Relaxed structures from a DFT study of the reaction Al-O-H* + SiCl4 → Al-O-SiCl3* + HCl (next cycle's ligand exchange; following O-H* + AlMe3 → O-AlMe2* + CH4 and then O-AlMe2* + H2O → O-AlMe(OH)* + CH4 and then O-AlMe(OH)* + H2O → O-Al(OH)2* + CH4; the grafted Al is bonded to one O and one OH of the surface) on α-cristobalite SiO2(101) with 4.9 single silanols per nm²

They can include metastable forms, forms that only their symmetry keeps from distorting, and reference structures, such as a clean host or a free molecule. Many lattices were held, and may come from another functional. Learned potentials proposed many of the starting structures, and made any amorphous part.

A slab (1 Al, 17 H, 66 O and 32 Si atoms), relaxed in r2SCAN+rVV10 with the first 40 atoms held:
116
Lattice="12.8567 0 0 -2.0524 12.6918 0 0 0 25" pbc="T T F"
H 7.08 2.814 6
H 3.353 5.987 6
H -0.375 9.16 6
H 8.755 12.333 6
H 1.73 0.184 6.474
H 10.859 3.357 6.474
H 7.132 6.53 6.474
H 3.405 9.703 6.474
O 5.86 1.102 7.332
O 2.133 4.275 7.332
O 11.262 7.448 7.332
O 7.535 10.621 7.332
Si 6.589 2.542 7.355
Si 2.862 5.715 7.355
Si -0.866 8.888 7.355
Si 8.264 12.061 7.355
Si 2.254 0.294 7.843
O 9.266 0.518 7.774
Si 11.383 3.467 7.843
O 5.539 3.691 7.774
Si 7.656 6.64 7.843
O 1.812 6.864 7.774
Si 3.929 9.813 7.843
O 10.942 10.037 7.774
O 0 2.816 7.898
O 9.129 5.989 7.898
O 5.402 9.162 7.898
O 1.675 12.335 7.898
Si 5.232 0.017 8.345
O 2.383 1.84 8.29
Si 1.505 3.19 8.345
O 11.512 5.013 8.29
Si 10.634 6.363 8.345
O 7.785 8.186 8.29
Si 6.907 9.536 8.345
O 4.058 11.358 8.29
O 7.806 2.577 8.414
O 4.078 5.75 8.414
O 0.351 8.923 8.414
O 9.48 12.096 8.414
Si 1.645 8.062 8.845
Si 9.107 1.72 8.855
O 10.409 2.674 8.867
Si 5.378 4.896 8.862
O 6.684 5.847 8.864
O 2.954 9.014 8.869
Si 10.783 11.238 8.853
O -0.774 12.197 8.864
O 5.239 0.674 9.82
O 1.542 3.828 9.825
O 10.65 7.006 9.823
O 6.954 10.15 9.837
O 1.393 7.444 10.313
O 10.603 10.658 10.347
O 8.924 1.15 10.363
O 5.182 4.384 10.384
O 0.069 2.163 11.22
O 9.208 5.328 11.236
O 1.74 11.675 11.2
Si 4.549 0.409 11.253
Si 0.866 3.574 11.263
Si 9.986 6.753 11.268
O 5.51 8.465 11.252
Si 6.31 9.871 11.284
O 3.559 1.613 11.643
O -0.157 4.782 11.587
O 8.966 7.954 11.618
O 5.274 11.084 11.595
Si 1.896 7.659 11.832
Si 9.408 1.362 11.896
Si 5.634 4.566 11.933
Si 11.094 10.871 11.879
O 3.365 7.011 12.012
O -0.298 10.248 12.123
O 10.877 0.766 12.163
O 7.115 3.964 12.153
O 2.063 9.223 12.167
O -1.649 12.441 12.242
O 9.47 2.919 12.301
O 5.755 0.41 12.352
Si 12.437 1.127 12.375
O 2.006 3.581 12.407
Si 8.664 4.319 12.389
O 5.721 6.115 12.412
O 11.15 6.762 12.389
Si 4.863 7.485 12.374
O 7.439 9.902 12.435
Si 1.26 10.619 12.356
Si 5.031 12.264 12.65
Si -0.392 5.893 12.743
O 8.356 0.532 12.832
Si 3.329 2.732 12.807
O 0.875 6.899 12.832
Si 8.797 9.07 12.791
O 10.027 10.116 12.824
O 4.603 3.733 12.855
O 4.948 8.362 13.749
O -0.167 1.815 13.831
O 8.878 5.02 13.844
O 1.623 11.243 13.772
O 4.619 11.495 14.096
H 0.742 1.755 14.168
O 2.987 2.066 14.232
H 9.79 5.056 14.168
O -0.733 5.16 14.157
O 8.681 8.378 14.245
H -0.388 4.267 14.285
H 8.476 7.437 14.28
H 5.047 10.633 14.26
H 4.302 8.274 14.46
H 3.623 1.467 14.701
Al 2.883 11.475 14.915
O 4.69 0.386 15.514
O 3.32 10.106 15.861
H 5.217 0.778 16.211
H 2.732 9.697 16.494

A slab (1 Al, 4 Cl, 17 H, 66 O and 33 Si atoms), relaxed in r2SCAN+rVV10 with the first 40 atoms held:
121
Lattice="12.8567 0 0 -2.0524 12.6918 0 0 0 25" pbc="T T F"
H 7.08 2.814 6
H 3.353 5.987 6
H -0.375 9.16 6
H 8.755 12.333 6
H 1.73 0.184 6.474
H 10.859 3.357 6.474
H 7.132 6.53 6.474
H 3.405 9.703 6.474
O 5.86 1.102 7.332
O 2.133 4.275 7.332
O 11.262 7.448 7.332
O 7.535 10.621 7.332
Si 6.589 2.542 7.355
Si 2.862 5.715 7.355
Si -0.866 8.888 7.355
Si 8.264 12.061 7.355
Si 2.254 0.294 7.843
O 9.266 0.518 7.774
Si 11.383 3.467 7.843
O 5.539 3.691 7.774
Si 7.656 6.64 7.843
O 1.812 6.864 7.774
Si 3.929 9.813 7.843
O 10.942 10.037 7.774
O 0 2.816 7.898
O 9.129 5.989 7.898
O 5.402 9.162 7.898
O 1.675 12.335 7.898
Si 5.232 0.017 8.345
O 2.383 1.84 8.29
Si 1.505 3.19 8.345
O 11.512 5.013 8.29
Si 10.634 6.363 8.345
O 7.785 8.186 8.29
Si 6.907 9.536 8.345
O 4.058 11.358 8.29
O 7.806 2.577 8.414
O 4.078 5.75 8.414
O 0.351 8.923 8.414
O 9.48 12.096 8.414
Si 1.644 8.062 8.845
Si 9.109 1.721 8.852
O 10.409 2.676 8.867
Si 5.377 4.893 8.856
O 6.68 5.849 8.865
O 2.953 9.015 8.868
Si 10.787 11.237 8.857
O -0.774 12.2 8.863
O 5.227 0.658 9.829
O 1.53 3.856 9.808
O 10.639 7.012 9.822
O 6.937 10.159 9.838
O 1.391 7.444 10.31
O 8.934 1.149 10.36
O 5.185 4.331 10.358
O 10.648 10.655 10.358
O 0.086 2.174 11.204
Si 0.85 3.603 11.242
O 9.182 5.364 11.246
Si 4.545 0.428 11.271
Si 9.978 6.778 11.272
O 5.488 8.504 11.272
Si 6.301 9.898 11.294
O 1.747 11.688 11.287
O 3.555 1.638 11.643
O -0.199 4.785 11.569
O 8.971 7.991 11.624
O 5.278 11.121 11.624
Si 1.911 7.637 11.828
Si 9.439 1.388 11.884
Si 5.653 4.536 11.898
Si -1.734 10.887 11.896
O 3.381 6.981 11.972
O 7.126 3.917 12.128
O 10.901 0.778 12.156
O 2.075 9.202 12.17
O -0.277 10.268 12.207
O -1.622 12.462 12.232
O 9.513 2.949 12.263
O 5.769 6.098 12.303
Si 4.881 7.449 12.346
O 5.756 0.446 12.368
Si 12.461 1.146 12.368
O 2.008 3.646 12.365
Si 8.665 4.322 12.38
O 11.146 6.783 12.387
O 7.439 9.932 12.437
Si 1.294 10.597 12.417
Si -0.406 5.896 12.734
Si 5.05 12.324 12.654
O 8.378 0.582 12.833
Si 3.31 2.782 12.785
O 4.608 3.75 12.846
O 0.882 6.871 12.811
Si 8.801 9.108 12.795
O 10.031 10.152 12.83
O -0.142 1.839 13.819
O 8.849 4.995 13.849
O 4.972 8.205 13.78
O 1.714 11.155 13.856
H 0.774 1.812 14.145
O -0.753 5.168 14.147
O 4.643 11.625 14.144
O 2.913 2.135 14.204
H 9.757 5.06 14.18
H -0.383 4.29 14.302
H 8.357 7.534 14.318
O 8.693 8.435 14.259
H 4.377 7.891 14.479
H 5.233 10.932 14.502
H 3.577 1.587 14.703
Al 2.913 11.695 14.935
O 4.7 0.633 15.412
Cl 2.435 7.638 15.687
H 2.613 8.901 15.958
H 5.152 1.025 16.161
O 3.267 10.598 16.256
Cl 6.156 9.931 16.471
Si 4.417 10.541 17.366
Cl 4.743 12.392 18.149
Cl 3.951 9.254 18.843

A slab (1 Al, 4 Cl, 17 H, 66 O and 33 Si atoms), relaxed in r2SCAN+rVV10 with the first 40 atoms held:
121
Lattice="12.8567 0 0 -2.0524 12.6918 0 0 0 25" pbc="T T F"
H 7.08 2.814 6
H 3.353 5.987 6
H -0.375 9.16 6
H 8.755 12.333 6
H 1.73 0.184 6.474
H 10.859 3.357 6.474
H 7.132 6.53 6.474
H 3.405 9.703 6.474
O 5.86 1.102 7.332
O 2.133 4.275 7.332
O 11.262 7.448 7.332
O 7.535 10.621 7.332
Si 6.589 2.542 7.355
Si 2.862 5.715 7.355
Si -0.866 8.888 7.355
Si 8.264 12.061 7.355
Si 2.254 0.294 7.843
O 9.266 0.518 7.774
Si 11.383 3.467 7.843
O 5.539 3.691 7.774
Si 7.656 6.64 7.843
O 1.812 6.864 7.774
Si 3.929 9.813 7.843
O 10.942 10.037 7.774
O 0 2.816 7.898
O 9.129 5.989 7.898
O 5.402 9.162 7.898
O 1.675 12.335 7.898
Si 5.232 0.017 8.345
O 2.383 1.84 8.29
Si 1.505 3.19 8.345
O 11.512 5.013 8.29
Si 10.634 6.363 8.345
O 7.785 8.186 8.29
Si 6.907 9.536 8.345
O 4.058 11.358 8.29
O 7.806 2.577 8.414
O 4.078 5.75 8.414
O 0.351 8.923 8.414
O 9.48 12.096 8.414
Si 1.643 8.061 8.844
Si 9.109 1.722 8.852
O 10.409 2.676 8.868
Si 5.376 4.893 8.858
O 6.681 5.847 8.866
O 2.952 9.015 8.869
Si 10.787 11.237 8.856
O -0.775 12.202 8.862
O 5.235 0.662 9.828
O 1.53 3.861 9.805
O 10.647 7.01 9.822
O 6.927 10.159 9.84
O 1.374 7.44 10.306
O 8.937 1.15 10.361
O 5.184 4.328 10.36
O 10.656 10.653 10.357
O 0.096 2.179 11.208
Si 0.859 3.608 11.242
Si 4.552 0.417 11.267
O 9.202 5.359 11.254
Si 9.993 6.775 11.274
O 5.484 8.489 11.259
Si 6.301 9.882 11.301
O 1.761 11.673 11.257
O -0.185 4.791 11.577
O 8.984 7.986 11.622
O 3.554 1.616 11.653
O 5.276 11.099 11.66
Si 1.918 7.624 11.814
Si 9.447 1.384 11.883
Si 5.658 4.519 11.901
O 3.385 6.96 11.927
Si -1.723 10.888 11.894
O 7.137 3.911 12.119
O 10.91 0.775 12.15
O 2.085 9.187 12.166
O -0.263 10.271 12.206
O -1.611 12.463 12.227
O 9.521 2.943 12.271
O 5.763 6.079 12.321
Si 4.877 7.431 12.331
O 5.756 0.425 12.375
Si 12.469 1.146 12.368
O 2.028 3.657 12.35
Si 8.674 4.317 12.384
O 11.165 6.791 12.387
O 7.45 9.918 12.431
Si 1.313 10.591 12.396
Si -0.392 5.901 12.743
Si 5.058 12.318 12.671
O 8.388 0.575 12.831
Si 3.31 2.77 12.785
O 4.624 3.717 12.85
O 0.903 6.873 12.828
Si 8.816 9.103 12.792
O 10.044 10.15 12.827
O 4.942 8.215 13.743
O -0.134 1.835 13.82
O 1.761 11.153 13.825
O 8.847 4.991 13.854
H 0.786 1.819 14.136
O 2.874 2.141 14.2
H 9.751 5.051 14.195
O -0.746 5.177 14.155
O 4.658 11.677 14.193
H -0.369 4.304 14.321
H 8.371 7.536 14.325
O 8.722 8.431 14.257
H 4.718 7.784 14.583
H 3.49 1.549 14.713
H 5.334 11.156 14.677
Al 2.932 11.708 14.94
O 4.507 0.567 15.484
H 2.658 9.407 15.656
O 3.084 10.211 16.007
H 4.947 0.964 16.237
Cl 6.243 9.656 16.26
Cl 3.854 7.686 16.663
Si 4.364 9.792 17.128
Cl 4.569 11.984 17.347
Cl 4.108 9.512 19.131

A slab (1 Al, 4 Cl, 17 H, 66 O and 33 Si atoms), relaxed in r2SCAN+rVV10 with the first 40 atoms held:
121
Lattice="12.8567 0 0 -2.0524 12.6918 0 0 0 25" pbc="T T F"
H 7.08 2.814 6
H 3.353 5.987 6
H -0.375 9.16 6
H 8.755 12.333 6
H 1.73 0.184 6.474
H 10.859 3.357 6.474
H 7.132 6.53 6.474
H 3.405 9.703 6.474
O 5.86 1.102 7.332
O 2.133 4.275 7.332
O 11.262 7.448 7.332
O 7.535 10.621 7.332
Si 6.589 2.542 7.355
Si 2.862 5.715 7.355
Si -0.866 8.888 7.355
Si 8.264 12.061 7.355
Si 2.254 0.294 7.843
O 9.266 0.518 7.774
Si 11.383 3.467 7.843
O 5.539 3.691 7.774
Si 7.656 6.64 7.843
O 1.812 6.864 7.774
Si 3.929 9.813 7.843
O 10.942 10.037 7.774
O 0 2.816 7.898
O 9.129 5.989 7.898
O 5.402 9.162 7.898
O 1.675 12.335 7.898
Si 5.232 0.017 8.345
O 2.383 1.84 8.29
Si 1.505 3.19 8.345
O 11.512 5.013 8.29
Si 10.634 6.363 8.345
O 7.785 8.186 8.29
Si 6.907 9.536 8.345
O 4.058 11.358 8.29
O 7.806 2.577 8.414
O 4.078 5.75 8.414
O 0.351 8.923 8.414
O 9.48 12.096 8.414
Si 1.645 8.061 8.845
Si 9.11 1.722 8.85
O 10.409 2.678 8.868
Si 5.378 4.893 8.858
O 6.68 5.85 8.865
O 2.952 9.016 8.869
Si 10.785 11.237 8.859
O -0.774 12.199 8.865
O 5.226 0.674 9.821
O 1.532 3.846 9.815
O 10.66 7.015 9.819
O 6.905 10.159 9.84
O 1.394 7.434 10.309
O 8.942 1.149 10.358
O 5.201 4.332 10.364
O 10.635 10.661 10.362
O 0.098 2.174 11.231
O 9.176 5.381 11.23
Si 4.538 0.444 11.26
Si 0.863 3.602 11.257
Si 9.985 6.786 11.26
O 5.474 8.53 11.336
Si 6.281 9.928 11.307
O 1.744 11.701 11.259
O 3.54 1.646 11.638
O -0.18 4.794 11.58
O 8.984 8.007 11.591
O 5.27 11.155 11.657
Si 1.915 7.644 11.823
Si 9.447 1.402 11.878
Si 5.667 4.538 11.906
Si -1.74 10.877 11.901
O 3.384 6.998 11.988
O 2.079 9.213 12.144
O 10.902 0.783 12.166
O 9.54 2.968 12.236
O 7.145 3.932 12.152
O -0.275 10.266 12.187
O 5.78 6.102 12.304
O -1.635 12.448 12.256
O 5.745 0.48 12.357
Si 12.463 1.142 12.388
O 2.019 3.653 12.383
Si 8.688 4.335 12.374
O 11.142 6.785 12.392
Si 4.879 7.44 12.39
O 7.451 9.979 12.42
Si 1.295 10.607 12.386
Si -0.399 5.909 12.738
Si 5.042 12.372 12.676
O 8.375 0.627 12.834
Si 3.321 2.78 12.795
O 4.624 3.742 12.848
O 0.882 6.897 12.823
Si 8.779 9.108 12.768
O 10.045 10.111 12.841
O -0.139 1.829 13.841
O 8.933 5.007 13.838
O 1.723 11.162 13.821
O 4.84 8.08 13.884
H 0.776 1.798 14.166
O 2.931 2.127 14.213
H 9.844 4.968 14.166
O -0.751 5.182 14.152
O 8.474 8.386 14.185
O 4.634 11.746 14.182
H -0.354 4.319 14.32
H 8.775 7.48 14.315
H 5.665 8.192 14.373
H 3.559 1.557 14.73
H 5.282 11.187 14.696
Al 2.914 11.666 14.929
O 4.572 0.521 15.544
H 3.098 9.425 15.647
O 3.33 10.293 16.013
Cl 6.142 10.09 16.149
H 4.921 0.836 16.38
Si 4.501 9.983 17.511
Cl 3.535 8.151 17.641
Cl 3.818 11.82 18.204
Cl 5.75 9.639 19.167

A slab (1 Al, 4 Cl, 17 H, 66 O and 33 Si atoms), relaxed in r2SCAN+rVV10 with the first 40 atoms held:
121
Lattice="12.8567 0 0 -2.0524 12.6918 0 0 0 25" pbc="T T F"
H 7.08 2.814 6
H 3.353 5.987 6
H -0.375 9.16 6
H 8.755 12.333 6
H 1.73 0.184 6.474
H 10.859 3.357 6.474
H 7.132 6.53 6.474
H 3.405 9.703 6.474
O 5.86 1.102 7.332
O 2.133 4.275 7.332
O 11.262 7.448 7.332
O 7.535 10.621 7.332
Si 6.589 2.542 7.355
Si 2.862 5.715 7.355
Si -0.866 8.888 7.355
Si 8.264 12.061 7.355
Si 2.254 0.294 7.843
O 9.266 0.518 7.774
Si 11.383 3.467 7.843
O 5.539 3.691 7.774
Si 7.656 6.64 7.843
O 1.812 6.864 7.774
Si 3.929 9.813 7.843
O 10.942 10.037 7.774
O 0 2.816 7.898
O 9.129 5.989 7.898
O 5.402 9.162 7.898
O 1.675 12.335 7.898
Si 5.232 0.017 8.345
O 2.383 1.84 8.29
Si 1.505 3.19 8.345
O 11.512 5.013 8.29
Si 10.634 6.363 8.345
O 7.785 8.186 8.29
Si 6.907 9.536 8.345
O 4.058 11.358 8.29
O 7.806 2.577 8.414
O 4.078 5.75 8.414
O 0.351 8.923 8.414
O 9.48 12.096 8.414
Si 9.108 1.721 8.853
O 10.408 2.677 8.867
Si 5.378 4.892 8.854
O 6.679 5.85 8.864
Si 1.65 8.062 8.851
O 2.952 9.021 8.866
Si 10.784 11.237 8.859
O -0.776 12.199 8.864
O 5.21 0.679 9.816
O 1.517 3.856 9.809
O 10.66 7.015 9.818
O 6.907 10.176 9.831
O 1.451 7.446 10.329
O 8.936 1.156 10.364
O 5.196 4.313 10.351
O 10.624 10.659 10.361
O 0.061 2.21 11.236
Si 0.834 3.635 11.248
O 9.149 5.396 11.226
Si 9.963 6.799 11.249
Si 4.512 0.481 11.256
O 5.421 8.568 11.288
Si 6.243 9.958 11.282
O 1.695 11.752 11.28
O 3.53 1.706 11.609
O -0.202 4.839 11.555
O 8.962 8.03 11.552
O 5.249 11.197 11.618
Si 9.419 1.413 11.891
Si 5.65 4.553 11.89
Si 1.913 7.698 11.86
Si 11.089 10.893 11.902
O 3.378 7.076 12.136
O 10.876 0.806 12.192
O 9.511 2.982 12.243
O 7.121 3.945 12.166
O 5.781 6.129 12.224
O 2.049 9.272 12.154
O -0.308 10.291 12.213
O -1.671 12.469 12.236
O 5.726 0.523 12.343
Si 12.44 1.167 12.391
O 1.988 3.698 12.372
Si 8.664 4.352 12.374
O 11.105 6.808 12.396
Si 4.914 7.481 12.392
O 7.406 9.985 12.408
Si 1.259 10.661 12.42
Si -0.422 5.943 12.724
Si 8.742 9.122 12.731
Si 5.003 12.389 12.667
O 8.346 0.636 12.844
Si 3.293 2.824 12.779
O 4.59 3.799 12.845
O 0.846 6.943 12.819
O 10.002 10.129 12.835
O -0.139 1.84 13.846
O 8.918 5.038 13.833
O 1.667 11.225 13.85
O 5.109 8.108 13.881
H 0.787 1.824 14.146
O -0.77 5.201 14.133
O 8.414 8.358 14.132
O 4.569 11.72 14.141
O 2.896 2.159 14.186
H 9.832 4.995 14.152
H 8.759 7.463 14.245
H 6.014 8.109 14.219
H -0.35 4.35 14.308
H 5.204 11.176 14.644
H 3.548 1.591 14.696
Al 2.848 11.696 15.004
O 4.591 0.652 15.442
Cl 6.929 10.472 15.98
H 4.96 1.013 16.249
O 3.333 10.699 16.302
H 3.169 9.759 16.359
Cl 7.787 0.721 16.907
Si 6.633 11.723 17.565
Cl 8.445 12.193 18.318
Cl 5.523 10.813 18.971

A slab (1 Al, 4 Cl, 17 H, 66 O and 33 Si atoms), relaxed in r2SCAN+rVV10 with the first 40 atoms held:
121
Lattice="12.8567 0 0 -2.0524 12.6918 0 0 0 25" pbc="T T F"
H 7.08 2.814 6
H 3.353 5.987 6
H -0.375 9.16 6
H 8.755 12.333 6
H 1.73 0.184 6.474
H 10.859 3.357 6.474
H 7.132 6.53 6.474
H 3.405 9.703 6.474
O 5.86 1.102 7.332
O 2.133 4.275 7.332
O 11.262 7.448 7.332
O 7.535 10.621 7.332
Si 6.589 2.542 7.355
Si 2.862 5.715 7.355
Si -0.866 8.888 7.355
Si 8.264 12.061 7.355
Si 2.254 0.294 7.843
O 9.266 0.518 7.774
Si 11.383 3.467 7.843
O 5.539 3.691 7.774
Si 7.656 6.64 7.843
O 1.812 6.864 7.774
Si 3.929 9.813 7.843
O 10.942 10.037 7.774
O 0 2.816 7.898
O 9.129 5.989 7.898
O 5.402 9.162 7.898
O 1.675 12.335 7.898
Si 5.232 0.017 8.345
O 2.383 1.84 8.29
Si 1.505 3.19 8.345
O 11.512 5.013 8.29
Si 10.634 6.363 8.345
O 7.785 8.186 8.29
Si 6.907 9.536 8.345
O 4.058 11.358 8.29
O 7.806 2.577 8.414
O 4.078 5.75 8.414
O 0.351 8.923 8.414
O 9.48 12.096 8.414
Si 1.649 8.069 8.847
Si 9.108 1.72 8.855
O 10.408 2.677 8.868
Si 5.377 4.89 8.855
O 6.679 5.849 8.866
O 2.958 9.018 8.869
Si 10.786 11.237 8.86
O -0.774 12.199 8.865
O 5.212 0.669 9.818
O 1.519 3.86 9.804
O 10.659 6.998 9.827
O 6.907 10.184 9.829
O 5.186 4.298 10.346
O 1.42 7.517 10.346
O 8.938 1.144 10.363
O 10.647 10.652 10.363
O 0.107 2.149 11.209
Si 0.851 3.589 11.24
O 9.179 5.338 11.229
O 5.5 8.489 11.243
Si 4.543 0.415 11.263
Si 9.979 6.749 11.263
Si 6.274 9.911 11.286
O 1.787 11.646 11.258
O 3.52 1.599 11.64
O -0.214 4.762 11.565
O 8.971 7.965 11.594
O 5.236 11.098 11.679
Si 9.438 1.368 11.891
Si 5.651 4.486 11.888
Si 1.92 7.656 11.874
Si -1.734 10.863 11.905
O 3.4 7.035 12.038
O 7.131 3.888 12.132
O 10.904 0.773 12.167
O -0.26 10.274 12.205
O 5.769 0.475 12.33
O 9.517 2.93 12.276
O 2.02 3.664 12.342
O 5.782 6.057 12.256
Si 4.936 7.424 12.336
O -1.647 12.431 12.269
Si 12.466 1.135 12.384
Si 8.668 4.301 12.374
O 11.131 6.755 12.402
O 2.068 9.195 12.37
O 7.448 9.956 12.395
Si 1.3 10.645 12.458
Si -0.411 5.869 12.733
Si 5.024 12.329 12.692
O 8.386 0.554 12.841
Si 3.288 2.749 12.783
O 4.607 3.7 12.833
O 0.875 6.851 12.807
Si 8.772 9.085 12.75
O 10.052 10.069 12.83
O -0.12 1.846 13.822
O 8.891 4.996 13.832
O 5.054 8.103 13.808
O 1.728 11.287 13.845
H 0.81 1.834 14.123
O -0.741 5.139 14.149
O 2.84 2.118 14.184
H 9.791 4.933 14.182
H 5.931 8.141 14.213
O 8.426 8.374 14.17
O 4.607 11.716 14.205
H -0.368 4.259 14.293
H 8.774 7.489 14.326
H 2.746 9.208 14.35
H 3.453 1.467 14.684
H 5.294 11.547 14.868
Al 2.89 11.612 15.124
O 2.952 9.554 15.242
O 4.397 0.565 15.41
Cl 2.627 6.632 15.537
H 4.742 0.97 16.21
Si 3.195 8.373 16.394
Cl 5.113 8.23 17.001
Cl 3.959 11.499 17.072
Cl 1.982 8.743 17.957

A slab (1 Al, 4 Cl, 17 H, 66 O and 33 Si atoms), relaxed in r2SCAN+rVV10 with the first 40 atoms held:
121
Lattice="12.8567 0 0 -2.0524 12.6918 0 0 0 25" pbc="T T F"
H 7.08 2.814 6
H 3.353 5.987 6
H -0.375 9.16 6
H 8.755 12.333 6
H 1.73 0.184 6.474
H 10.859 3.357 6.474
H 7.132 6.53 6.474
H 3.405 9.703 6.474
O 5.86 1.102 7.332
O 2.133 4.275 7.332
O 11.262 7.448 7.332
O 7.535 10.621 7.332
Si 6.589 2.542 7.355
Si 2.862 5.715 7.355
Si -0.866 8.888 7.355
Si 8.264 12.061 7.355
Si 2.254 0.294 7.843
O 9.266 0.518 7.774
Si 11.383 3.467 7.843
O 5.539 3.691 7.774
Si 7.656 6.64 7.843
O 1.812 6.864 7.774
Si 3.929 9.813 7.843
O 10.942 10.037 7.774
O 0 2.816 7.898
O 9.129 5.989 7.898
O 5.402 9.162 7.898
O 1.675 12.335 7.898
Si 5.232 0.017 8.345
O 2.383 1.84 8.29
Si 1.505 3.19 8.345
O 11.512 5.013 8.29
Si 10.634 6.363 8.345
O 7.785 8.186 8.29
Si 6.907 9.536 8.345
O 4.058 11.358 8.29
O 7.806 2.577 8.414
O 4.078 5.75 8.414
O 0.351 8.923 8.414
O 9.48 12.096 8.414
Si 1.645 8.062 8.845
Si 9.108 1.722 8.851
O 10.41 2.675 8.867
Si 5.377 4.896 8.863
O 6.685 5.845 8.864
O 2.954 9.013 8.869
Si 10.782 11.238 8.852
O -0.775 12.196 8.864
O 5.243 0.672 9.821
O 1.549 3.819 9.83
O 10.648 7 9.827
O 6.953 10.144 9.839
O 1.391 7.437 10.31
O 10.594 10.658 10.345
O 8.926 1.156 10.358
O 5.176 4.388 10.387
Si 4.549 0.391 11.249
O 0.082 2.147 11.223
O 9.228 5.302 11.239
O 5.526 8.43 11.246
O 1.738 11.659 11.175
Si 0.88 3.558 11.27
Si 9.994 6.734 11.274
Si 6.307 9.845 11.282
O 3.559 1.592 11.647
O -0.144 4.764 11.597
O 8.967 7.928 11.634
O 5.255 11.045 11.594
Si 1.9 7.649 11.827
Si 9.411 1.349 11.892
Si 5.634 4.557 11.937
Si 11.091 10.859 11.876
O 3.369 7.003 12.004
O 7.118 3.955 12.137
O -0.3 10.23 12.103
O 10.882 0.755 12.15
O 2.068 9.214 12.159
O 9.462 2.897 12.336
Si 1.256 10.607 12.334
O -1.646 12.426 12.253
O 5.751 0.383 12.354
Si 12.441 1.114 12.376
O 2.016 3.557 12.42
Si 8.665 4.305 12.394
O 5.716 6.099 12.437
O 11.161 6.745 12.392
Si 4.863 7.474 12.385
O 7.439 9.886 12.432
Si 5.029 12.236 12.639
Si -0.38 5.88 12.749
O 8.361 0.493 12.799
Si 3.341 2.707 12.816
O 0.883 6.89 12.831
Si 8.797 9.056 12.794
O 10.027 10.102 12.823
O 4.616 3.706 12.858
O 1.613 11.243 13.744
O -0.177 1.802 13.834
O 8.857 5.026 13.842
O 4.95 8.351 13.754
O 4.631 11.481 14.098
H 0.723 1.729 14.188
O 3.011 2.036 14.244
H 9.754 5.032 14.204
O -0.704 5.148 14.167
H -0.38 4.245 14.277
H 8.431 7.456 14.306
O 8.684 8.384 14.258
H 5.088 10.637 14.275
H 4.232 8.444 14.4
H 3.622 1.414 14.705
Al 2.883 11.396 14.889
Cl 7.455 2.206 15.464
Cl 9.932 -0.001 15.645
O 4.662 0.251 15.6
O 3.327 9.925 15.684
H 5.262 0.663 16.223
H 2.78 9.506 16.347
Cl 10.471 3.174 16.381
Si 9.133 1.662 16.462
Cl 8.646 1.29 18.39

A slab (1 Al, 4 Cl, 17 H, 66 O and 33 Si atoms), relaxed in r2SCAN+rVV10 with the first 40 atoms held:
121
Lattice="12.8567 0 0 -2.0524 12.6918 0 0 0 25" pbc="T T F"
H 7.08 2.814 6
H 3.353 5.987 6
H -0.375 9.16 6
H 8.755 12.333 6
H 1.73 0.184 6.474
H 10.859 3.357 6.474
H 7.132 6.53 6.474
H 3.405 9.703 6.474
O 5.86 1.102 7.332
O 2.133 4.275 7.332
O 11.262 7.448 7.332
O 7.535 10.621 7.332
Si 6.589 2.542 7.355
Si 2.862 5.715 7.355
Si -0.866 8.888 7.355
Si 8.264 12.061 7.355
Si 2.254 0.294 7.843
O 9.266 0.518 7.774
Si 11.383 3.467 7.843
O 5.539 3.691 7.774
Si 7.656 6.64 7.843
O 1.812 6.864 7.774
Si 3.929 9.813 7.843
O 10.942 10.037 7.774
O 0 2.816 7.898
O 9.129 5.989 7.898
O 5.402 9.162 7.898
O 1.675 12.335 7.898
Si 5.232 0.017 8.345
O 2.383 1.84 8.29
Si 1.505 3.19 8.345
O 11.512 5.013 8.29
Si 10.634 6.363 8.345
O 7.785 8.186 8.29
Si 6.907 9.536 8.345
O 4.058 11.358 8.29
O 7.806 2.577 8.414
O 4.078 5.75 8.414
O 0.351 8.923 8.414
O 9.48 12.096 8.414
Si 1.645 8.062 8.844
Si 9.107 1.72 8.854
O 10.408 2.675 8.868
Si 5.377 4.896 8.86
O 6.683 5.847 8.865
O 2.954 9.013 8.869
Si 10.783 11.238 8.853
O -0.774 12.197 8.864
O 5.238 0.673 9.82
O 1.545 3.831 9.823
O 10.641 7.002 9.828
O 6.954 10.156 9.835
O 1.389 7.447 10.313
O 10.61 10.66 10.35
O 8.926 1.14 10.358
O 5.183 4.369 10.376
O 0.075 2.16 11.213
O 5.522 8.463 11.25
O 1.756 11.667 11.211
Si 4.555 0.406 11.256
Si 0.87 3.573 11.26
O 9.215 5.332 11.264
Si 9.993 6.756 11.282
Si 6.312 9.873 11.281
O 3.556 1.602 11.648
O -0.156 4.777 11.586
O 8.977 7.959 11.641
O 5.27 11.079 11.601
Si 1.907 7.656 11.827
Si 9.417 1.351 11.89
Si 5.643 4.548 11.923
Si -1.747 10.875 11.88
O 3.379 7.008 11.986
O 7.121 3.941 12.141
O -0.285 10.248 12.127
O 10.887 0.754 12.151
O 2.075 9.216 12.176
O -1.632 12.445 12.242
O 9.482 2.909 12.288
O 5.764 0.419 12.352
Si 12.445 1.125 12.369
O 2.01 3.58 12.405
Si 8.668 4.302 12.396
O 5.735 6.101 12.387
O 11.168 6.764 12.393
Si 4.876 7.47 12.36
O 7.445 9.908 12.429
Si 1.273 10.613 12.367
Si -0.379 5.888 12.745
Si 5.035 12.265 12.652
O 8.368 0.523 12.831
Si 3.331 2.728 12.806
O 4.611 3.721 12.846
O 0.897 6.885 12.831
Si 8.807 9.091 12.799
O 10.043 10.125 12.83
O 4.971 8.329 13.748
O -0.169 1.819 13.825
O 1.634 11.233 13.785
O 8.852 4.967 13.868
O 4.62 11.506 14.103
H 0.737 1.762 14.168
O 2.991 2.077 14.239
H 9.759 5.088 14.182
O -0.702 5.156 14.162
H -0.384 4.251 14.275
O 8.708 8.437 14.272
H 5.046 10.647 14.281
H 8.202 7.624 14.37
H 4.33 8.197 14.457
H 3.625 1.475 14.709
Al 2.887 11.488 14.932
Cl 2.963 5.754 15.136
O 4.684 0.405 15.513
Cl 6.159 5.012 15.65
O 3.349 10.141 15.894
H 5.203 0.81 16.208
Si 4.352 5.236 16.519
H 2.781 9.711 16.532
Cl 3.801 3.508 17.41
Cl 4.455 6.713 17.9
